BaCaAl4Se4Te4 [C222] by PBEsol → theoretical E_g^dir 2.392 eV
KNaThCl6 [Cm] by HSE06 (remark: doubtful: it includes the strain energy of another functional's geometry) → E_form -2.18 eV per atom
CsHI2 [I4/mcm], uniaxial strain ∥ [100]: -1.5% by LDA → volume per atom 37.4 Å³/atom
Au5Ag [P-62m] by TM → theoretical band gap E_g 0.00 eV
Zr2SnSSe5 [Cm] by r2SCAN+D3(BJ) (remark: doubtful: the gap is so narrow that the bands may be inverted) → effective mass of electrons 0.43 m_0
AgMnTiS4 [Imma], (001) biaxial strain, ε = -1.5% by r2SCAN → a-axis length 6.966 angstrom, b-axis lattice constant 7.079 angstrom, c 11.03 angstrom, ρ_calc 4.137 g cm⁻³, mean nearest-neighbour (NN) spacing 2.400 angstrom, minimum distance from Mn to its nearest neighbors 2.380 angstrom
Ba2Zn7Cd [P-4m2] by PET-OMat-S (machine-learned potential) (remark: doubtful: it relaxed to a cell whose proportions differ from the given one's by over 8%) → volume per atom 23.6 Å³/atom
Hg3HfSe2Br6 [P21/c] by HSE06 → volume per atom 32.0 Å³/atom
Na5CuN2 [I4/mmm], uniaxial strain ∥ [001]: +1% by revTPSS → density of electronic states g(E) within roughly 0.2 eV on either side of the Fermi level 0.433 states/eV per atom
indium trichloride, 2D sheet by HLE17 → effective mass of electrons 1.24 m_0
Ba2AgHg4Sb3 [P-4m2], on the lattice of Ba2AgAu4Sb3 by PBEsol (remark: doubtful) → density of electronic states g(E) within roughly 0.2 eV on either side of the Fermi level 0.370 states/eV per atom
Pb2ZrTiN4 [P4mm], in the unit cell of Ba2ZrTiN4 by r2SCAN → mean nearest-neighbour (NN) spacing 2.157 angstrom, average Pb-site bond length (first coordination sphere) 3.169 angstrom